Calculations on ZrRh3B (space group Pm-3m) with r²SCAN (remark: without LO-TO splitting) yield a highest zone-center phonon frequency of 553 cm-1.
Calculations on monoclinic cobalt(II) pyrovanadate (Co2V2O7) (space group P2_1/c, monoclinic) with r2SCAN+U (remark: without LO-TO splitting) yield a highest zone-center phonon frequency of 956 cm-1.
With r²SCAN, we obtain for RuAsTe (space group P21/c) (remark: without LO-TO splitting) a highest zone-center phonon frequency of 264 cm-1.
With r²SCAN, we obtain for Ag3MgF7 (space group C2/m) (remark: without LO-TO splitting) a highest zone-center phonon frequency of 461 cm-1.
With r²SCAN, we obtain for cubic Tb4FeGa6Ge6 (space group Im-3m, cubic) (remark: without LO-TO splitting) a highest zone-center phonon frequency of 200 cm-1.
With r²SCAN, we obtain for orthorhombic MgInTiS4 (space group Imma, orthorhombic) (remark: has imaginary modes; without LO-TO splitting) a highest zone-center phonon frequency of 368 cm-1.
With r²SCAN, we obtain for SrCa(SO4)2 (space group P-3m1) (remark: has imaginary modes; without LO-TO splitting) a highest zone-center phonon frequency of 1202 cm-1.
Calculations on tetragonal Cu2CrTe4 (space group I-42m, tetragonal) with r2SCAN+rVV10 (remark: without LO-TO splitting) yield a highest zone-center phonon frequency of 282 cm-1.